DFT results

Q: What does r²SCAN+rVV10 give for an antiparallel bilayer of GaSe in AbbA BaaB stacking (sites lettered from the bottom, anions in capitals) (remark: not checked against measurements)?
A: The valence band maximum relative to the vacuum above (at 0.14 of the way from Γ to K) is -5.745 eV, the share of the valence band maximum on layer 1 from the bottom is 50 %, the share of the valence band maximum on layer 2 from the bottom is 50 %, the conduction band minimum relative to the vacuum above (at Γ) is -3.681 eV, the share of the conduction band minimum on layer 1 from the bottom is 50 % and the share of the conduction band minimum on layer 2 from the bottom is 50 %.

Task: estimate the r²SCAN+rVV10 result for Ir_6 cluster on the clean α-Al2O3(0001) surface (energetically preferred flat adsorption geometry) (remark: the flat form isn't level).
Answer: shortest Ir-Ir distance within the cluster 2.36 Å, shortest distance to a surface O atom 2.08 Å, net Bader charge on the cluster -0.65 e, net Hirshfeld spin moment on the cluster 3.8 μB and adhesion energy against the free cluster frozen in this shape (positive if bound) 8.19 eV